DFT results

compound, case, theory, remark, result
amorphous SiO2 terminated by -OSi(CH₃)₃ at 2.1 nm⁻² and -OH at 2.1 nm⁻², "etch step (*O)3Si(OH) + HCl(g) → (*O)3SiCl + H2O(g) (HCl replacing OH), at the Si that starts bonded to O at 1.60, O at 1.61, O at 1.62 and O at 1.65 Å, whose 1.62 Å bond breaks, 1.45 nm² cell", rev-vdW-DF2//r²SCAN+rVV10, r2SCAN+rVV10 missed its lab check on barriers; one patch of a glass that a learned potential made; one site of one small amorphous model, "Ea (from the adsorbed state) 1.23 eV; relative TS energy (separated reactants = 0) 0.95 eV; energy barrier for the back reaction from the adsorbed product complex 0.49 eV; largest forward energy span between any two states of the reaction profile, including desorption 1.23 eV"
chlorine-passivated Si0.5Ge0.5(100)-2×1 surface with a single Cl bonded to every dimer atom, "etch step (*Ge)(*Si)GeCl2 → the surface without it + GeCl2(g) (GeCl2 leaving; once the site has reacted with 1 HCl), at the Ge that starts bonded to Cl at 2.17, Cl at 2.18, Si at 2.41 and Ge at 2.45 Å, whose 2.41 Å bond breaks, whose 2.45 Å bond breaks, 1.22 nm² cell", r²SCAN+rVV10, this method missed its lab check on barriers; includes the strain of a crowded layer; one random arrangement of the alloy, "kinetic barrier 1.53 eV; ΔE‡_rev (from an intermediate) 0.89 eV; largest forward energy span between any two states of the reaction profile, including desorption 1.92 eV"
otherwise H-covered Ge(110), "reaction SiH2CH3* + H* → SiH2* + CH4(g) (elimination from an adsorbed fragment; the group's CH3 leaves with the other site's H) at two bonded surface atoms (Ge-SiH2CH3 and Ge-H), 1.36 nm² cell", HSE06-D3(BJ)//r²SCAN+rVV10, not checked against measurements, activation barrier relative to the start of the reaction pathway 2.57 eV
bare cubic zinc-blende ZnS(110), "etch step *SH + *SH → *S + H2S(g) (H2S forming from SH and a neighbouring SH; once the site has reacted with 2 HCl), 1.22 nm² cell", r²SCAN+rVV10, not checked against measurements; a higher saddle may lie on the way; a spin crossing wasn't calculated; the initial surface may have a lower form; the path doesn't form the gaseous product; the saddle covers only a later part of the step, ΔE‡ 1.40 eV
3C-SiC(001)-2×1 with the rest of the surface covered by H, "reaction F* + H* → HF(g) (recombinative desorption) at the two atoms of one dimer (Si-F and Si-H), 1.52 nm² cell", r²SCAN+rVV10, this method missed its lab check on barriers; no saddle was found, "forward reaction barrier, Ea,fwd 4.41 eV"
"GaN (10-10) surface, otherwise clean", "reaction NH3(g) + CH3* → NH2* + CH4(g) (exchange with a surface group; the molecule's H atom bonds to the surface group's C atom, and the rest of the molecule stays on the surface) at a surface B atom next to N, a neighbouring N bears H, 1.32 nm² cell", ωB97M-V//r²SCAN+rVV10, not checked against measurements, Ea from the adsorbed state 2.07 eV; saddle-point energy relative to the separated reactants 0.42 eV; reverse barrier height with respect to the products in their adsorbed state 1.47 eV
fluorosilicate glass (SiOF) with 7 atomic percent fluorine (model composition Si36F8O68), "reaction Si-O + HBr → Si-Br + H-O of one molecule with one Si-O bond, at the bond with the lowest transition state found", r²SCAN on r²SCAN+rVV10 geometries, "barely checked against measurements; the glass is a bond-switching model; probably about 0.2 eV too low, to judge by coupled cluster on molecules", energy barrier relative to the most stable pre-reaction complex at the bond 1.34 eV
clean Si(001)-(2×1) surface with Ge as the topmost atomic layer, "reaction N (adatom) + Ge (top layer) → N (top layer) + Ge (adatom) (an adatom's exchange into the top layer), 2.36 nm² cell", RPBE//r²SCAN+rVV10, not checked against measurements, "energy barrier from a local minimum to a saddle point, largest along the path 0.38 eV; backward barrier, largest climb from a minimum to a saddle 1.20 eV"